{"compound": "ScAlSe2Te", "space_group": "Imm2", "method": "RPA@r2SCAN", "remark": "doubtful: it includes the strain energy of another functional's geometry", "ΔH_mix relative to Sc2Se2Te (Immm) and Al2Se2Te (Immm) [meV/atom]": 28.18}